La4PdPTe2 (space group P2/m, no. 10) | r2SCAN+rVV10 | elastic constant (C11): 83.7 GPa | elastic constant (C12): 52.5 GPa | elastic constant (C13): 49.5 GPa | elastic constant (C22): 93.2 GPa | elastic constant (C23): 48.6 GPa | elastic constant (C33): 93.3 GPa
C13H10BrNO2 (space group P-1) | r2SCAN+rVV10 | distance to the next valence band: 0.22 eV
C7H13NO8 (space group P21, no. 4) | r2SCAN+rVV10 shifted to the HSE06 gap | refractive index at long wavelengths: 1.57 | electronic permittivity: 2.45 | refractive index at 589 nm: 1.58 | birefringence at long wavelengths: 0.108 | birefringence at 589 nm: 0.114 | Abbe number: 66
KIr(HF2)F4 (space group P1, no. 1) | r2SCAN meta-GGA | electrons per atom (filled shells, K 3p): 6.0 | band centre from the valence band top (filled shells, K 3p): -11.83 eV | electrons per atom (filled shells, Ir 5d): 6.5 | band centre from the valence band top (filled shells, Ir 5d): -3.21 eV | electrons per atom (filled shells, H 1s): 0.3 | band centre from the valence band top (filled shells, H 1s): -9.52 eV
TaMoFe4 (space group F-43m) | r2SCAN meta-GGA | mean Bader charge (Ta): 1.00 e | mean Bader charge (Mo): 0.12 e | mean Bader charge (Fe): -0.28 e
Ta6MoMn5 (space group Cmmm, no. 65) | r2SCAN meta-GGA | states at the Fermi level: 0.45 per eV per atom
CaCoSi2 (space group Cmcm) | r2SCAN meta-GGA | resistivity times mean free path along worst axis: 21.5 ×10⁻¹⁶ Ω m²
Cs2FeF5 (space group P4/mmm, no. 123) | r2SCAN+U | mean Bader charge (Cs): 0.93 e | mean Bader charge (Fe): 2.12 e | mean Bader charge (F): -0.80 e
KDyGe2O6 (space group C2/c, no. 15) | r2SCAN meta-GGA | volume: 14 Å³ per atom
MnNi4Pt4 (space group I4/mmm, no. 139) | r2SCAN meta-GGA | colour CIELAB (L*): 83 | colour CIELAB (a*): 2 | colour CIELAB (b*): 2 | colour CIELAB (C*): 2
Pt3Ge2Si2 (space group C2/m) | r2SCAN meta-GGA | unscreened plasma energy of free electrons: 4.81 eV | least unscreened plasma energy over polarisations: 3.56 eV | lowest plasmon: 20.11 eV | sunlight absorbed by an opaque piece: 43 % | daylight through a 10 nm film: 23 % | width of hyperbolic range: 0.00 eV
V4SiTe4 (space group Pbam) | r2SCAN+rVV10 | band centre from the Fermi level (filled shells, Te 5p): -2.99 eV
YScZn (space group I4mm, no. 107) | r2SCAN meta-GGA | net moment: 0.0 μB per atom
EuLuAgTe3 (space group Cmcm) | r2SCAN+rVV10 | electron mass (along a): 0.33 m_e | electron mass (along c): 1.1 m_e | electron mass (along b): 1.6 m_e
Rb4NpO5 (space group I4) | r2SCAN shifted to the HSE06 gap | refractive index at long wavelengths: 1.75 | electronic permittivity: 3.05 | refractive index at 589 nm: 1.78 | birefringence at long wavelengths: 0.084 | birefringence at 589 nm: 0.085 | Abbe number: 35
Ca6Mg5Ag (space group Cmmm) | r2SCAN meta-GGA | computed band gap: 0.0 eV
PbCu2SiS4 (space group P3221, no. 154) | r2SCAN meta-GGA | nearest neighbours (Si–S): 2.13 Å | nearest neighbours (Cu–S): 2.28 Å | nearest neighbours (Pb–S): 3.02 Å
HfZrSbP (space group P63mc) | r2SCAN meta-GGA | field gradient Vzz (P): 0.38 ×10²¹ V/m² | field gradient's asymmetry (P): 0.00
Na2V3O7 (space group P-3) | r2SCAN+U | energy of formation: -2.4 eV per atom
HgNp(SO4)2 (space group P-3m1, no. 164) | r2SCAN+rVV10 | energy of formation: -1.8 eV per atom
Cu3Al (space group Pm-3n, no. 223) | r2SCAN meta-GGA | interband ε2 (0.5 eV): 39 | interband ε2 (0.75 eV): 48 | interband ε2 (1 eV): 18 | interband ε2 (1.25 eV): 12 | interband ε2 (1.5 eV): 17 | interband ε2 (2 eV): 36
SrZrCu4Al2 (space group P-6m2) | r2SCAN meta-GGA | magnetisation: 0.040 T | spin polarisation at Fermi level: 3 %
CaZrTiIr2 (space group I-4m2) | r2SCAN meta-GGA | bulk modulus: 130 GPa
La4NiCo3O12 (space group P-1) | r2SCAN+U shifted to the HSE06 gap | computed onset above band gap: 0.39 eV | onset of direct absorption at 10 per μm: 2.20 eV | direct absorption at 589 nm: 4.8 per μm | efficiency of an ideal solar cell 0.5 μm thick by direct absorption: 17.1 %
BiIn2Te3 (space group Immm, no. 71) | r2SCAN+rVV10 | nearest neighbours (In–Te): 3.14 Å | nearest neighbours (Bi–Te): 3.16 Å
KZnAs (space group P-6m2, no. 187) | r2SCAN+rVV10 | electrons per atom (filled shells, As 4p): 4.7 | band centre from the valence band top (filled shells, As 4p): -2.10 eV
K2CePuO4 (space group P2/m) | r2SCAN+U | sizes of spin moments (with spin-orbit coupling, Ce): 0.93 μB | sizes of spin moments (with spin-orbit coupling, Pu): 4.27 μB | net spin moment (with spin-orbit coupling): 5.85 μB per formula unit
La3Cu3Bi4 (space group I-43d, no. 220) | r2SCAN+rVV10 | bulk modulus: 70 GPa
Li4CoIrO6 (space group C2, no. 5), 193Ir Mössbauer parameters | r2SCAN meta-GGA | isomer shift against Ir metal (Ir): 0.02 mm/s
C8H5Mn2NO8 (space group P-1) | r2SCAN+rVV10 | mean electron mass: 19.00 electron masses
FePd2 (space group P-3m1, no. 164) | r2SCAN meta-GGA | site moments (Fe): 3.31 μB | site moments (Pd): 0.31 μB
TeSO4 (space group C2/c, no. 15) | r2SCAN+rVV10 | field gradient Vzz (Te): -51.1 ×10²¹ V/m² | field gradient's asymmetry (Te): 0.38 | field gradient Vzz (S): -17.9 ×10²¹ V/m² | field gradient's asymmetry (S): 0.70 | quadrupole coupling size (S): 30.0 MHz | highest NQR line (S): 16.2 MHz